Computed values

La10Mg5Ga2Ge3O29 (P1)
functional: r2SCAN+U
net spin moment: 0.0 μB per atom

La7Ni8InO16(O2)8 (P1)
functional: r2SCAN+U
net spin moment: 0.0 μB per atom

CaIr2GaAl (P4/nmm)
functional: r2SCAN+rVV10
net spin moment: 0.0 μB per atom

KCu3WS4 (P21)
functional: r²SCAN
net spin moment: 0.0 μB per atom

Ag2CdGeS4 (Pna2_1)
functional: r2SCAN+rVV10
net spin moment: 0.0 μB per atom

Ti2FeCo3GaGe (P3m1)
functional: r²SCAN
net spin moment: 0.0 μB per atom

ReAsTeO7 (Pc)
functional: r2SCAN+rVV10
net spin moment: 0.0 μB per atom

Ti15SiO32 (P1)
functional: r2SCAN+U
net spin moment: 0.0 μB per atom

Pt2Al2Si (P-3m1)
functional: r²SCAN
net spin moment: 0.0 μB per atom

CuAlGeSiP4 (Pc)
functional: r²SCAN
net spin moment: 0.0 μB per atom

Sc2MgC (R-3m)
functional: r²SCAN
net spin moment: 0.0 μB per atom

Ag3V4O12 (C2/m)
functional: r²SCAN
remark: the magnetic order is undecided
net spin moment: 0.0 μB per atom

Ba3Ir2O9 (P-3m1)
functional: HSE06
net spin moment: 0.0 μB per atom

LaNiGa7 (Cmcm)
functional: r²SCAN
net spin moment: 0.0 μB per atom

Ta3Co2Ni4 (I4/mmm)
functional: r²SCAN
net spin moment: 0.0 μB per atom

BaPbSe2 (C2/c)
functional: HSEsol
net spin moment: 0.0 μB per atom